DFT results

LDA predicts that YInN2 (space group I41/amd, #141) has a computed smallest direct gap of 1.469 eV.
PBE0@PBE predicts that the (010) surface of GaAl3As3Sb (space group Cm) (6.1 Å film) (remark: doubtful: the step to a band edge, which was taken from another method's bands, may not hold here) has a computed smallest direct gap of 1.484 eV.
r2SCAN+D3(BJ) predicts that a sheet of Si3GeC2O4 (space group C2, #5) (layer count 2) has a computed smallest direct gap of 2.257 eV.
PBE0 gives TiGeO4 (space group Cmmm, #65) a computed smallest direct gap of 3.682 eV.